Simulation summary

1. SiF* + * → F* + Si* on Ir(100), with * a surface site: RPBE//rev-vdW-DF2 (remark: not checked against measurements) reaction energy with each species adsorbed separately 1.87 eV
2. amorphous In-Zn oxide (In:Zn = 5:1), In atom (neighbours O at 2.11, 2.12, 2.17, 2.24 and 2.39 Å; H at 1.81 Å; nearest metal In at 3.29 Å; 1.81 Å from the defect) at interstitial H (charge -1; as H on metal; nearest metals In at 1.8 Å, In at 2.1 Å, In at 2.8 Å, In at 3.1 Å and In at 3.2 Å): LAK on r2SCAN geometries (remark: such values missed their lab check, which had only other elements; a learned potential made the glass; usually not the lowest form at this charge) ¹¹⁵In quadrupolar coupling constant C_Q 160 MHz, EFG asymmetry parameter η 0.26
3. reaction MoCp2* → Mo(Cp)* + (Cp)* on Mo(321): harmonic transition-state theory on RPBE//rev-vdW-DF2 (remark: an adsorbate's ring lies on the surface, and has nearly left its metal; the barrier may be too low, as DFT didn't follow the whole path) log10(k_f/s⁻¹) at 200 °C 10.2, log10(k_f/s⁻¹) at 300 °C 10.7, log10(k_f/s⁻¹) at 400 °C 11.0
4. 4-atom Co cluster on the bare, p(2×2)-reconstructed Si(100) surface with buckled dimers, most stable structure located, not reacted with the substrate: rev-vdW-DF2 (remark: the same calculation in r2SCAN+rVV10 missed its lab check; an atom lies within the surface; the intact adatom is only metastable; rests on an intact structure that is metastable against reacting with the surface; its magnetic state differs between methods; the flat form isn't level) energy gain per atom on clustering of isolated adatoms (positive if clustering is favorable) 0.45 eV
5. NbAl3 (I4/mmm, no. 139), TiAl3-type (D022) structure, pulled in tension along [001] under a constant hydrostatic pressure of 8 GPa, other stresses allowed to relax, with stress and strain zeroed at the pressurized state: r²SCAN (remark: past the first instability in r2SCAN) transverse strain along [100] at 20% tensile strain -1.8 %, transverse strain along [100] at 22.5% tensile strain -2.0 %, transverse strain along [100] at 25% tensile strain -2.1 %, transverse strain along [100] at 27.5% tensile strain -2.3 %, transverse strain along [100] at 30% tensile strain -2.4 %, transverse strain along [100] at 32.5% tensile strain -2.5 %
6. interfacial N dangling bond backed by two Si and one Ga, with F added, in Si3N4 on the polar faces of GaN, 1.3 Å inside the a-Si3N4 layer, measured from interface 1 with the Ga-face (0001) of GaN: HISS (remark: one site in one model; the site was built around H, so may be tight; a lower structure may be missing; the passivant also bonds to other atoms; not checked against measurements) E_bind(F) (relative to the isolated atom, ε_F at the VBM of GaN, positive if exothermic) 0.57 eV
7. the gas-phase ligand exchange Ta(CH3)3I2 + Al(CH3)3 → Ta(CH3)4I + Al(CH3)2I: PBE0-D3(BJ)//ωB97X-D3(BJ) (remark: not checked against measurements) molar reaction enthalpy Δ_rH at T = 298 K 9.1 kJ/mol
8. a-In-Ga-O (cation ratio In:Ga = 2:1), O atom (of a hydroxyl; neighbours In at 2.15 Å (which has 5 O), In at 2.18 Å (7 O), In at 2.32 Å (5 O); H at 1.006 Å; 1.01 Å from the defect) at interstitial H (charge -1; as a hydroxyl; nearest metals Ga at 2.4 Å, In at 2.5 Å, In at 2.7 Å, In at 2.7 Å and In at 2.8 Å): LAK ΔSCF on r2SCAN geometries (remark: a learned potential made the glass; metals trap two of the electrons, and in HSE06 such forms are almost never as stable as charge +1; without the cell's charged background, about 0.2 eV higher per unit of positive charge) O 1s XPS binding energy shift vs. the mean over O atoms in the defect-free film 0.73 eV
9. wurtzite BeO, Ag in an interstitial position, lowest-energy structure on the migration pathway: PBEsol (remark: a rival form or path lies close; not checked against measurements) Ω_rel at q = 0 24.1 Å^3
10. first intermediate in the aqueous cleavage of the Ge-Ge bond of GeH2(GeH3)-GeH3 (a cluster model of germanium) by F⁻, 6 further explicit waters, etchant at 1 mol/L, direct path with no adduct; at this point: with the bond broken and a new group on the center: ωB97M-V/SMD//B3LYP-D4 WBI(Ge–Ge_leaving) 0.09, central Ge atomic charge (IAO) 0.65 e, leaving-germanium IAO charge -0.33 e, Ge–F Wiberg index for the newly created bond 0.47
11. a-In-Ga-O (cation ratio In:Ga = 1:1), H atom (neighbours In at 1.80 Å (which has 4 O), In at 2.02 Å (4 O); nearest O at 2.69 and 2.76 Å) at an O vacancy holding two H (charge 0; as two H on metals; the missing O was bonded to 3 In and 1 Ga; nearest metals In at 1.9 Å, In at 2.1 Å, Ga at 2.4 Å, In at 2.5 Å and In at 3.9 Å): LAK on r2SCAN geometries (remark: such values missed their lab check, which had only other elements; a learned potential made the glass) electric quadrupole coupling constant C_Q of the ²H nucleus 0.066 MHz, EFG asymmetry parameter η 0.23
12. an extra S atom in amorphous Ta2N, mean over cells, at the most stable site: r²SCAN (remark: a most stable site has a host atom moved to another place, and a lower one may have been missed; a learned potential made the glass) sulfur–host closest-approach distance 2.49 Å, first-shell coordination number of S 6